Simulation summary

WC run on L12 Pt₃In in Pm3̄m, cubic finished: N(E) within ~0.4 eV of E_F = 0.708 states/eV per atom